## amorphous In-Zn mixed oxide with a molar In-to-Zn ratio of 1:3, 10 O atoms (those within 4 Å of the defect) at interstitial H (charge -1; as H on metal; nearest metals Zn at 1.7 Å, In at 1.9 Å, Zn at 2.2 Å, In at 2.5 Å and Zn at 2.9 Å)
r2SCAN results
remark: not checked against measurements; a learned potential made the glass; usually not the lowest form at this charge; without the cell's charged background, about 0.2 eV higher per unit of positive charge
average defect-induced change in the initial-state O 1s binding energy of the same atoms: -0.20 eV

## dissociation of adsorbed SiH3CH3 into SiH2CH3* and H* on Si-terminated NiSi2(111) bearing 5.2 CH2CHCH2 per nm², 1.15 nm² cell
rev-vdW-DF2 results
remark: this method missed its lab check on clean surfaces' barriers; the surface itself rearranges; the layer has a lower arrangement that the search missed; the search may have missed a lower arrangement of the layer
Ea from the adsorbed reactant: 1.39 eV
ETS − E(separately adsorbed products): 1.76 eV

## amorphous In-Ga-Zn oxide (In:Ga:Zn = 1:2:1), O atom (bonded to 2 Ga and 2 Zn; 3.00 Å from the defect) at interstitial H (charge -1; as H on metal; nearest metals Zn at 1.6 Å, Zn at 1.8 Å, Zn at 2.9 Å, In at 3.3 Å and Ga at 3.5 Å)
LAK on r2SCAN geometries results
remark: such values missed their lab check; a learned potential made the glass; usually not the lowest form at this charge; includes a lasting rearrangement of the glass
nuclear quadrupole coupling constant C_Q of ¹⁷O: 2.62 MHz

## single I atom bound to the Rh(111) slab already carrying 1.9 C2H5C5H4 fragments per nm², 1.57 nm² cell
RPBE//rev-vdW-DF2 results
remark: the same calculation in rev-vdW-DF2 missed its lab check on clean surfaces
Ead (negative = bound): -2.54 eV

## monoclinic HfO2, Ba(Hf)-F(O), on the O site with 3 Hf neighbours at a mean 2.08 Å, net spin 1 μB at charge -2 and 0 μB at charge -3
HISS results
remark: it has rearranged away from the named sites; one charge is never the lowest (negative U)
ΔQ in the one-dimensional configuration coordinate diagram (-2/-3): 2.43 amu^½ Å
largest atom displacement on changing charge state, -2/-3: 0.13 Å

## gaseous GaCl2(iPr-amd), name: dichloro(N,N'-diisopropylacetamidinato)gallium
binary-encounter-Bethe (BEB) theory on Hartree-Fock orbitals with an ωB97M-V threshold results
remark: not checked against measurements
σ_ion (total, electron impact, 70 eV): 31.4 Å²
σ_ion (total, electron impact, 100 eV): 30.9 Å²
σ_ion (total, electron impact, 200 eV): 24.9 Å²
σ_ion (total, electron impact, 500 eV): 14.8 Å²
σ_ion (total, electron impact, 1000 eV): 9.08 Å²

## wurtzite AlN [P63mc], C(N)-Ga(Al), charge +1, spin 1, about C1 symmetry, nucleus: Al with 3 N at 1.85 to 1.89 Å and 1 C at 1.98 Å, 1.98 Å from the atom with the most spin
HSE06 results
remark: the isotropic part lacks core polarization
smallest-magnitude principal component of A(²⁷Al): -14.4 MHz
principal ²⁷Al hyperfine coupling of second-largest magnitude: -21.2 MHz
principal ²⁷Al hyperfine coupling of largest magnitude: -21.4 MHz

## gaseous WF5(NEtMe), name: (ethylmethylamido)pentafluorotungsten
binary-encounter-Bethe (BEB) theory on G0W0 levels//ωB97X-D3(BJ) results
remark: not checked against measurements
maximum total electron-impact ionization cross section: 20.1 Å²
electron impact energy at maximum σ_ion: 96 eV

## aqueous-phase reaction of HF, aided by H3O⁺, with the silicon nitride model compound Si(NHSiH3)2F-NHSiH3 to break the Si–N bond, 3 further explicit waters, etchant at 1 mol/L, its parts already together, associative path
PBE0-D3(BJ)/SMD//B3LYP-D4 results
remark: this method missed its lab check; in ωB97M-V/SMD it lies below a neighboring minimum, so is no barrier from that side
relative free energy of the second transition structure (H transfer) at 25 °C, with the sum of the isolated reactants set to zero: -12.4 kJ mol⁻¹

## uncovered (111) face of iridium, band of the symmetric C-H stretch of CH3 bonded to Ir (one mode per cell) at the reacting site before the step Me* → CH2* + H* (earlier: Me is adsorbed alone), 1.0 nm² cell
r2SCAN+rVV10 results
remark: such values missed their lab check in r2SCAN+rVV10
harmonic vibrational frequency: 3003 1/cm
0→1 transition wavenumber (Morse oscillator estimate): 2870 1/cm
harmonic wavenumber after deuteration (H → D): 2146 1/cm

## gaseous RuF3(OH), name: trifluoro(hydroxo)ruthenium
G0W0@ωB97X-D3(BJ)//ωB97X-D3(BJ) results
remark: not checked against measurements; a ground state's spin is unsure
vertical ionization energy from occupied level 7 (counted from the HOMO, degenerate levels as one): 13.9 eV
vertical ionization energy from occupied level 8 (counted from the HOMO, degenerate levels as one): 14.5 eV
vertical ionization energy from occupied level 9 (counted from the HOMO, degenerate levels as one): 14.5 eV
vertical ionization energy from occupied level 10 (counted from the HOMO, degenerate levels as one): 14.9 eV
vertical ionization energy from occupied level 11 (counted from the HOMO, degenerate levels as one): 15.2 eV
vertical ionization energy from occupied level 12 (counted from the HOMO, degenerate levels as one): 15.5 eV

## H-terminated diamond(111) surface, one H atom per outermost C atom, C atom (in C2H5Zn; bonded to 3 H and C) of the adsorbed product of the step C-H* + ZnEt2 → C-ZnEt* + C2H6, coverage 1.14 per nm²
HSE06 ΔSCF on r2SCAN+rVV10 geometries results
remark: not checked against measurements; the product may have lower forms
ΔBE(C 1s) relative to the C bonded to 3 H and C in gaseous diethylzinc: -1.30 eV

## α-Al2O3 [R-3c], interstitial W, net spin 1 μB at charge -1 and 0 μB at charge -2
HISS results
remark: one charge is never the lowest (negative U); this method missed its lab check
(1-/2-) defect level above the top of the valence band: 7.66 eV
(1-/2-) defect level below the bottom of the conduction band: 1.78 eV

## cubic Y2O3, Ca(Y)-F(O), charge +1, spin 1/2, on the Y site with 6 O at a mean 2.28 Å, about C1 symmetry, nucleus: O with 4 Y at 2.22 to 2.38 Å, 2.97 Å from the atom with the most spin
PBEsol on HSE06 geometries results
a_iso(¹⁷O): -5.45 MHz
¹⁷O dipolar hyperfine coupling T (A∥ = a_iso + 2T): -12.6 MHz
¹⁷O CQ: 1.26 MHz
integrated spin magnetization in the atom's Voronoi volume: 0.082 electrons

## beta-Ga2O3, S(O)-v(O), on the O site with 3 Ga neighbours at a mean 1.91 Å and the O site with 3 Ga neighbours at a mean 1.91 Å, net spin 0 μB at charge +2 and 1 μB at charge +1, in a metastable form at charge +2
HISS results
remark: one charge is never the lowest (negative U); one vibration describes it poorly; such values missed their lab check
S (q = +2, from the q = +1 geometry): 89
effective vibrational energy ħΩ of the charge +2 state along the +2/+1 configuration coordinate: 15 meV
effective vibrational energy ħΩ of the charge +1 state along the +2/+1 configuration coordinate: 23 meV

## polar orthorhombic ZrO2 (space group 29) with cation-site Ga at 6.25% and compensating O vacancies on 1.56% of the O sublattice, (001) film at -3% biaxial strain, one quasi-random Zr30Ga2O63 cell, uniform polarization reversal with the polar and spacer layers swapping roles
r2SCAN+rVV10 results
remark: this method missed its lab check; real films switch at far lower fields
intrinsic coercive field for forward switching, from the steepest slope of the energy path: 10.1 MV/cm
backward-switching intrinsic Ec, from the steepest gradient of the energy–polarization path: 6.1 MV/cm

## amorphous Ga-Zn mixed oxide with a molar Ga-to-Zn ratio of 1:2, Zn atom (bonded to 4 O; 3.36 Å from the defect) at an O vacancy (charge 0; the missing O was bonded to 1 Ga and 2 Zn; nearest metals Zn at 1.3 Å, Ga at 1.6 Å, Zn at 1.7 Å, Zn at 3.4 Å and Ga at 3.5 Å)
LAK on r2SCAN geometries results
remark: such values missed their lab check; a learned potential made the glass
QCC C_Q for Zn-67: 28.2 MHz

## TS for the homogeneous vapor-phase exchange of ligands that converts Ni(CH2CHCH2)2 and SiCl(CH3)3 into Ni(CH2CHCH2)Cl and Si(CH2CHCH2)(CH3)3, singlet path
ωB97X-D3(BJ) results
forming Si–C bond length: 3.11 Å
Mayer bond order of the incipient Si···C bond: 0.09

## monolayer of WSe2, one impact of a neutral 35 eV Ar atom, incident along the normal, on a line that passes 0.51 Å from Se at the top and 1.48 Å from W 1.7 Å below the top, slab at 0 K, depths below the host's highest atom, negative above it
r2SCAN molecular dynamics results
remark: one trajectory, not a mean
kinetic energy of the projectile at t = 1 fs: 35.01 eV
kinetic energy of the projectile at t = 6 fs: 34.92 eV
kinetic energy of the projectile at t = 11 fs: 34.05 eV
kinetic energy of the projectile at t = 16.2 fs: 29.03 eV
kinetic energy of the projectile at t = 23.9 fs: 6.49 eV
kinetic energy of the projectile at t = 34.7 fs: 8.36 eV

## reaction CoCp2(g) + 2 SiH3N(CH3)2(g) → CoSi2(s) + 2 CH3NCH2(g) + 5 C2H2(g) + 4 H2(g)
r2SCAN+rVV10//rev-vdW-DF2 results
remark: this method missed its lab check, putting depositions too far uphill
ΔE_elec of reaction: 12.40 eV
reaction free energy ΔG(T = 200 °C, pi = 1 bar for each gas): 6.06 eV
reaction free energy ΔG(T = 300 °C, pi = 1 bar for each gas): 4.92 eV
reaction free energy ΔG(T = 400 °C, pi = 1 bar for each gas): 3.77 eV

## aqueous cleavage of the Zn-O bond of Zn(OH)(H2O)2-OGa(OH)2(H2O) (a cluster model of an oxide of In, Ga, Zn or Sn, such as IGZO or ITO) by H2O2 (keeping its O-O bond), 3 further explicit waters, etchant at 1 mol/L, a path on which the metal first binds the new group
r2SCAN-D4/SMD//B3LYP-D4 results
remark: this method missed its lab check; includes the metal's uptake of water; the metal may hold too few waters; forms with a further bridge, which can be much lower, were left out
free energy of the pre-reaction complex with respect to the isolated reactants at 25 °C: -18.9 kJ mol⁻¹
product-complex free energy at 25 °C, referenced to the free reactants: -4.3 kJ mol⁻¹

## amorphous In-Zn oxide (In:Zn = 1:2), Zn atom (bonded to 4 O; to 3 O without the defect; 3.73 Å from the defect) at an O vacancy holding two H (charge 0; as two H on metals; the missing O was bonded to 2 In and 1 Zn; nearest metals Zn at 1.8 Å, In at 1.9 Å, In at 2.4 Å, In at 3.1 Å and Zn at 3.6 Å)
r2SCAN results
remark: not checked against measurements; a learned potential made the glass; with the core hole its sign may differ
ΔEB(Zn 1s, initial state) with respect to the pristine-film Zn average: 0.64 eV
initial-state chemical shift of the Zn 1s XPS binding energy from the same atom's defect-free value: -0.04 eV

## 4H-SiC [P63mc], F on C's site next to Sc on Si's site, 4H polytype, charge +2, on the C site with 4 Si at 1.88 to 1.90 Å and the Si site with 4 C at 1.88 to 1.89 Å, atom: C with 3 Si at 1.83 to 1.84 Å and 1 Sc at 2.08 Å, 2.1 Å from the defect
PBEsol ΔSCF on r2SCAN geometries results
remark: such values missed their lab check
C 1s XPS chemical shift vs. the equivalent site in the defect-free crystal: -0.19 eV
ΔEB(C 1s) relative to the perfect-crystal C site average: -0.22 eV

## interstitial Ni in amorphous Y2Si2O7, charge +1, mean over cells
r2SCAN results
remark: not checked against measurements; a learned potential made the glass
barrier to diffuse 10 Å from its lowest-energy site: 1.57 eV

## bare Cu(111), C atom (in C2H5; bonded to 3 H and C; one of 2 alike) of the adsorbed product of the step ZnEt* → Zn* + Et* (earlier: ZnEt2 dissociates at its bond to Et), coverage 1.14 per nm²
r2SCAN ΔSCF on r2SCAN+rVV10 geometries results
remark: its lab check passed, but had no case like this; the product may have lower forms
C 1s BE (vs. EF, one-point calibration to experiment): 284.40 eV

## out-diffusion of H at the γ-TiAl(110) surface terminated by Al, indices of the four-atom cell, the most weakly bound atom of an adsorbed layer of 10.2 H atoms/nm² (7 per cell), with the others left on the surface, from its most stable site 2.15 to 5 Å deep to that up to 2.15 Å deep
r2SCAN+rVV10 on rescaled rev-vdW-DF2 geometries results
remark: not checked against measurements; the slab may have a lower magnetic state
overall classical barrier height (ZPE excluded): 0.59 eV

## Ta [Im-3m], Ta-site Y impurity at the edge dislocation (b = 1/2⟨111⟩), Burgers vector 1/2⟨111⟩, line along ⟨112⟩, glide plane (110), one defect per 8.0 Å of line
r2SCAN on PBEsol geometries results
remark: this method missed its lab check
dislocation binding energy Eb (Eb > 0 means attraction): 1.24 eV

## clean Pt(111) single-crystal surface, ordered monolayer of the alcohol C8H18O (R-OH → RO* + ½ H2, R = octyl), 5 molecules per nm², 1 per cell
rev-vdW-DF2 results
remark: this kind of calculation missed its lab check
monolayer height, measured from the uncoated surface's highest atom to the molecules' highest atom with H omitted: 10.3 Å

## 4H-SiC slab with SiO2-covered polar surfaces, C atom (bonded to 4 Si at 1.77 to 1.87 Å; 2.8 Å from the defect's centre; 1.6 Å into the 4H-SiC from the interface at the Si face (0001) of 4H-SiC) at interstitial H (charge +1; 1.1 Å into the amorphous SiO2 from the interface at the Si face (0001) of 4H-SiC) in a stack
HSE06 results
remark: one small model of the interface
ground-state IAO charge of C: -1.09 e

## clean TiN(100) slab, surface Ti atom (bonded to 5 N, and to O of the adsorbate; 0.2 Å above the adsorbate-free surface's top heavy atom) beside the adsorbed product of the step H2O → OH* + H* (H2O dissociates at a bond to H), coverage 0.86 per nm²
r2SCAN ΔSCF on r2SCAN+rVV10 geometries results
remark: its lab check passed, but had no case like this; the product may have lower forms
titanium 2p3/2 core-electron binding energy shift (ΔCEBE) from the same level in the substrate: 0.87 eV
Ti 2p3/2 initial-state shift vs. the substrate line: 0.70 eV
final-state (screening) contribution to the Ti 2p3/2 binding energy shift from the substrate line: 0.17 eV

## zinc-blende GaP [F-43m], Si on Ga's site next to Si on Ga's site, charge 0
r2SCAN results
Bader charge on a single P atom at 1.8 Å from the defect centre: -1.22 e
average Bader charge of 2 P atoms 2.6 Å from the defect center: -1.02 e
average Bader charge of 2 Ga atoms 3.3 Å from the defect center: 0.80 e
average Bader charge of 2 P atoms 3.3 Å from the defect center: -1.02 e
Bader charge on a single P atom at 3.6 Å from the defect centre: -0.77 e
Bader charge on a single P atom at 3.9 Å from the defect centre: -0.80 e

## diamond cubic Si [Fd-3m], Ga(Si)-Cr(i), charge 0, spin 5/2, about C3v symmetry, nucleus: Cr with 9 Si at 2.50 to 2.76 Å and 1 Ga at 2.51 Å, part of the defect and with the most spin
DD-PBE0 on HSE06 geometries results
remark: not checked against measurements
⁵³Cr quadrupolar coupling constant CQ: 2.71 MHz